compound	symmetry	case	method	remark	result
amorphous In-Ga-Zn-O (In:Ga:Zn = 1:1:4)	-	Zn atom (bonded to 4 O; 3.74 Å from the defect) at an O vacancy with one H 3.4 Å away (charge -1; as H on metal; the missing O was bonded to 1 Ga and 2 Zn; the metals nearest to the vacant site are Zn at 1.6 Å, Zn at 1.7 Å, Zn at 2.1 Å, Zn at 2.2 Å and Zn at 3.3 Å)	r²SCAN	such values missed their lab check; a learned potential made the glass; it may ionize in a larger cell; metals trap two of the electrons, and in HSE06 such forms are almost never as stable as charge +1; includes a lasting rearrangement of the glass	quadrupole coupling C_Q of ⁶⁷Zn -22.2 MHz; field-gradient asymmetry η 0.86
gallium nitride (GaN)	-	H_i–F_i complex, net spin 0 μB at charge +2 and 1 μB at charge +1	r²SCAN	the same atoms are lower as another defect; it has rearranged away from the named sites; one vibration describes it poorly; from an extrapolated curve; such values missed their lab check	Huang Rhys factor (charge +2, from the geometry of charge +1) 53; Huang Rhys factor (charge +1, from the geometry of charge +2) 120
sapphire (alumina)	-	Hf_Al–Ge_Al complex, charge +1, spin 1/2, about C3 symmetry, nucleus: Al with 6 O at 1.81 to 2.03 Å, 3.77 Å from the atom with the most spin, mean of 3 alike	HSE06	this charge is never the stable one; the isotropic part lacks core polarization	isotropic ²⁷Al hyperfine coupling a 7.61 MHz; axial ²⁷Al hyperfine coupling b (A∥ = a + 2b) 0.90 MHz
hafnium silicate (HfSiO4)	No. 141	H_i–P_Si complex, charge -1, spin 1/2, about C1 symmetry, nucleus: O with 1 P at 1.78 Å and 2 Hf at 2.09 to 2.23 Å, 1.78 Å from the atom with the most spin	r2SCAN on HSE06 geometries	this charge is never the stable one; in a test radical the isotropic part was over 25% off the all-electron value	isotropic ¹⁷O hyperfine coupling a -110 MHz; axial ¹⁷O hyperfine coupling b (A∥ = a + 2b) -11.8 MHz
otherwise H-covered AlN(0001) surface	-	reaction N2H4(g) + C2H5* → N2H3* + C2H6(g) (exchange with a surface group; the molecule's H atom bonds to the surface group's C atom, and the rest of the molecule stays on the surface) at a surface Al atom, H on three top atoms in four, a neighbouring Al bears H, 1.00 nm² cell	transition-state theory on r2SCAN+rVV10	not checked against measurements; the surface rearranged as it relaxed	log10 of the rate of crossing the barrier in s⁻¹ (from the gas at 1 Torr, per free site, 1600 °C) 4.4; log10 of the rate constant of crossing the barrier in s⁻¹ (from the adsorbed state, 1100 °C) 7.5; log10 of the rate constant of crossing the barrier in s⁻¹ (from the adsorbed state, 1350 °C) 8.3; log10 of the rate constant of crossing the barrier in s⁻¹ (from the adsorbed state, 1600 °C) 8.9
step H2O* + I* -> HI* + OH* over Sc/Si-terminated ScSi(010), axes c < a < b	-	-	harmonic transition-state theory on optB88-vdW//rev-vdW-DF2	the same calculation in rev-vdW-DF2 missed its lab check on barriers	log10 of the forward rate constant in s⁻¹ (200 °C, per site at unit coverages) 1.7; log10 of the forward rate constant in s⁻¹ (300 °C, per site at unit coverages) 3.4; log10 of the forward rate constant in s⁻¹ (400 °C, per site at unit coverages) 4.6; log10 of the backward rate constant in s⁻¹ (300 °C, per site at unit coverages) 12.1
4H-SiC	P63mc	N on C's site next to S on C's site, in its lowest form at each charge	r²SCAN	not checked against measurements	relaxation volume (charge +1, Fermi level at the valence band top) 9.1 Å³; relaxation volume (charge +1, Fermi level at the conduction band bottom) 9.5 Å³; slope of the formation energy with tensile biaxial strain in the (001) plane (charge +1, Fermi level at the valence band top) -336 meV/%; slope of the formation energy with tensile strain under uniaxial stress along [100] (charge +1, Fermi level at the valence band top, minimum over orientations) -159 meV/%; slope of the formation energy with tensile strain under uniaxial stress along [100] (charge +1, Fermi level at the valence band top, maximum over orientations) -85 meV/%
gas-phase dissociative electron attachment e⁻ + Pt(MeCp)HMe2 → Pt(MeCp)Me2⁻ + H	-	-	ωB97M-V//ωB97X-D3(BJ)	not checked against measurements	thermochemical threshold energy at 0 K 1.27 eV
hydroxyl-terminated bixbyite Y2O3(111) with 3.1 bridging OH groups per square nanometer	-	gain peak (mostly the antisymmetric deformation of CH3 bonded to Si; the higher in wavenumber of 2 such) in the infrared difference spectrum (after less before, reacting groups only, field normal to the surface, 20 cm-1 line width) of the step O-H* + SiMe3(NMe2) → O-SiMe3* + HNMe2, 1.9 nm² cell	r2SCAN+rVV10	not checked against measurements; the product may have lower forms	infrared intensity gained (per cell, as that of one line of the same height) 3.0 km/mol
surface reaction HCOOH* → HCO* + OH* on the (321) facet of Mo precovered with 1.8 acac nm⁻²	-	1.67 nm² cell, acac: acetylacetonate	optB88-vdW//rev-vdW-DF2	the same calculation in rev-vdW-DF2 missed its lab check on clean surfaces' barriers; the layer has a lower arrangement that the search missed; the clean surface's cell may differ in width	energy of the transition state less that on the clean surface, both relative to the gas 0.03 eV
amorphous SiO2 with 4.1 OH per nm²	-	band of the C-C stretch of CH3 bonded to C (mixed with the N-C stretch of CH3 bonded to N; the higher in wavenumber of 2 such; one mode per cell) at the reacting site before the step O-H* + O-Hf(NEtMe)3* → (O)2Hf(NEtMe)2* + HNEtMe (earlier: Hf(NEtMe)4 binds at O-H and loses NEtMe as HNEtMe), 1.5 nm² cell	PBEsol	one small patch, and a learned potential made the glass	mean length of the stretching bonds 1.515 Å
cleavage of the Sc–O bond by HCl in water for the Sc(OH)F(H2O)-OSc(OH)2(H2O) cluster model of Sc2O3	-	3 further explicit waters, etchant at 1 mol/L, its parts already together, an alternative to the lowest path found, a path on which the metal first binds the new group	ωB97M-V/SMD//B3LYP-D4	this method missed its lab check; the metal has fewer neighbors than in many solids, so may react far more easily than its film; the metal may hold too few waters; ωB97M-V's barriers on metals are below measured ones; forms with a further bridge, which can be much lower, were left out	Gibbs energy barrier at 25 °C (largest rise from the reactants or any minimum reached first) 59.7 kJ/mol